At the LAK on r2SCAN geometries level, a Zn atom (bonded to 4 O at 1.94 to 2.10 Å) in amorphous In-Ga-Zn oxide (In:Ga:Zn = 1:3:6) (defect-free, quenched sample 6) (remark: such values missed their lab check; a learned potential made the glass; the sign means little, as η is near 1) shows a quadrupole coupling C_Q of ⁶⁷Zn of -14.9 MHz.
At the DFT-r2SCAN level, As on N's site next to Ge on Ga's site in wurtzite GaN (P63mc) (charge +1) shows a Bader charge of N (mean over 3 atoms 2.4 Å from the defect's centre) of -1.60 e, a Bader charge of Ga (mean over 3 atoms 2.8 Å from the defect's centre) of 1.44 e, a Bader charge of Ga (one atom 3.0 Å from the defect's centre) of 1.63 e, a Bader charge of Ga (mean over 4 atoms 3.3 Å from the defect's centre) of 1.62 e, a Bader charge of Ga (mean over 2 atoms 3.8 Å from the defect's centre) of 1.62 e and a Bader charge of Ga (mean over 2 atoms 4.0 Å from the defect's centre) of 1.62 e.
According to DFT-r2SCAN, Mg at the Σ3 (111)[1-10] symmetric tilt grain boundary (coherent twin) in fcc Cu (substituting for Cu, 3.01 solute atoms per nm²) (remark: the solute's site lies off the boundary plane) has a shortest Mg-Cu distance of 2.53 Å, a Bader charge of the Mg solute of 1.58 e and an expansion normal to the boundary, relative to the clean one of 0.09 Å.
At the r2SCAN on r2SCAN+rVV10 geometries level, an F atom (in a molecule with no bond to the surface; bonded to Cl) of intact adsorbed ClF3 on dimerized Si(100) (2×1) fully covered by OH/H pairs, one per dimer, with the OH groups in line along one side of the row (0.85 nm⁻² coverage) (remark: the surface is metastable, as it has a lower form; at best metastable, as a reacted form is lower; less sure, as electrons probably drifted into a level that the hole pulls down; a charge-transfer final state, so the main line may lie higher) shows a Bader charge of F (with the core hole, counting its charge) of 0.09 e and an adsorbate's gain of Bader electrons with the core hole (which overstates the charge transfer) of 0.76.